Calculated properties

Task: estimate the result of a mean-field microkinetic model on optB88-vdW//rev-vdW-DF2 (worse than guessing on published processes) for three-step thermal Mo5Si3 ALD on Si-terminated Mo5Si3(110) (pulse sequence Mo(N(CH3)2)4 → SiCl4 → H2) (doses: 10 Pa for 2 s then 100 Pa for 10 s then 100 Pa for 10 s, with 5 s purges) (remark: this model missed its lab check; growth from the precursor alone may be false; the model has no sink for the precursor's carbon, so any that stays limits growth; no growth of Mo5Si3, with solid C favoured; that may be false, as this functional puts deposition too far uphill; not yet steady).
Answer: net Mo GPC at 200 °C 0.14 atoms/nm² and net Si GPC at 200 °C 0.00 atoms/nm²

Q: What does a mean-field microkinetic model on rev-vdW-DF2 (worse than guessing on published processes) give for three-step thermal ALD of MoSi2 (MoI4 pulse, then SiH4 pulse, then H2 pulse) on Si-terminated hexagonal MoSi2(10-11) (doses: 10 Pa for 2 s then 100 Pa for 10 s then 100 Pa for 10 s, with 5 s purges) (remark: this model missed its lab check; growth from the precursor alone may be false; whether it grows is reversed if a metal atom can join or leave the film with one halogen; saturation is unsure, as dense layers rebuild the surface; unlimited, CVD-like growth from an endless supply of gas, with solid MoI2 favoured)?
A: The net Mo GPC at 300 °C is 660 atoms/nm² and the net Si GPC at 300 °C is 1300 atoms/nm².

Q: What does a mean-field microkinetic model on r2SCAN+rVV10//rev-vdW-DF2 (worse than guessing on published processes) give for thermal ALD of Mo on Mo(110) from MoCp2Cl2, then O2, then NH3 (doses: 10 Pa for 2 s then 100 Pa for 10 s then 100 Pa for 10 s, with 5 s purges) (remark: this model missed its lab check; the precursor already loosens a ligand as it lands; the model has no sink for the precursor's carbon, so any that stays limits growth; saturation is unsure, as dense layers rebuild the surface; no growth of Mo, with solid MoO2 favoured; that may be false, as this functional puts deposition too far uphill)?
A: The net Mo GPC at 300 °C is 0.00 atoms/nm² and the net Mo GPC at 400 °C is 0.00 atoms/nm².